Calculated properties

low-density a-InGaZnO4 (ρ = 4.75 g/cm³), O atom (bonded to 2 In and 1 Ga; 2.92 Å from the defect) at interstitial H (charge -1; as a hydroxyl; nearest metals In at 2.6 Å, Zn at 2.7 Å, In at 2.7 Å, Ga at 3.0 Å and Ga at 3.1 Å); LAK on r²SCAN geometries (remark: such values missed their lab check; a learned potential made the glass; metals trap two of the electrons, and in HSE06 such forms are almost never as stable as charge +1); oxygen-17 quadrupolar coupling C_Q 4.56 MHz
CO–MoSi2(110) adsorption system (tetragonal substrate, molybdenum/silicon surface termination); rev-vdW-DF2; shortest adsorbate-to-substrate C–Mo bond distance 2.02 Å; internal C-O bond length of the adsorbate 1.16 Å
Ag (Fm-3m), substrate-free layer, 2.37 nm thick, parallel to the (111) plane, 10-atomic-layer-thick film; DFT-r2SCAN; N(E_F) 0.269 states/(eV atom)
gas-phase dissociative electron attachment e⁻ + WPhF5 → WPhF4 + F⁻; PBE0-D3(BJ)//ωB97X-D3(BJ) (remark: not checked against measurements); thermochemical threshold E_th(0 K) 0.79 eV
bare ruthenium(0001), reaction Hf(NMe2)4 → Hf(NMe2)3* + NMe2* (Hf(NMe2)4 = tetrakis(dimethylamido)hafnium) at a full inhibitor layer of benzenethiol (bound by PhSH → C6H5* + S* + ½ H2; 1.9 per nm²), 1.57 nm² surface unit cell, gas-phase pressure of 10 Pa; transition-state theory on r²SCAN+rVV10 (remark: not checked against measurements; an unconfirmed saddle; the inhibitors move aside, over an unknown barrier; with estimated vibrations); lg(A/s⁻¹) for the forward reaction of the adsorbed reactant, T = 250 °C 8.6; log10 of the rate constant from the adsorbed state in s⁻¹ at 250 °C -12.3
amorphous In-Zn oxide (In:Zn = 2:1), O atom (bonded to 2 In and 1 Zn; 3.48 Å from the defect) at an O vacancy (charge 0; the missing O was bonded to 3 In and 1 Zn; nearest metals In at 1.7 Å, Zn at 1.8 Å, In at 2.2 Å, In at 3.0 Å and In at 3.3 Å); DFT-r2SCAN (remark: not checked against measurements; a learned potential made the glass; it may ionize in a larger cell; with the core hole its sign may differ); O 1s BE shift (initial state only) vs. mean O BE of the defect-free film -0.38 eV; O 1s binding energy shift in the initial-state approximation, relative to the same atom without the defect -0.03 eV
Al8Mo3 (C2/m), Al-rich by 0.2 at.%, β = 101°; PBEsol + transition-state theory with r²SCAN vibrations (remark: the same calculation in r2SCAN missed its lab check on diffusion in compounds; a lower path may exist); E_a(D_f.u., ∥ a, 300 °C) for net transport of whole formula units, non-tracer 4.53 eV; base-10 logarithm of the formula-unit diffusion coefficient for net, non-tracer transport parallel to a, in cm²/s, at 100 °C -62.8; base-10 logarithm of the formula-unit diffusion coefficient for net, non-tracer transport parallel to a, in cm²/s, at 300 °C -41.4; base-10 logarithm of the formula-unit diffusion coefficient for net, non-tracer transport parallel to a, in cm²/s, at 400 °C -35.5
c-Si, Se_Si, q = +2; DFT-HSE06 (remark: from a small supercell, whose images affect the defect strongly); distance between Se and its 4 nearest Si neighbours 2.50 Å; longitudinal force constant Φ_L(Se–Si) for the 4 Si atoms nearest to Se 3.0 eV/Å²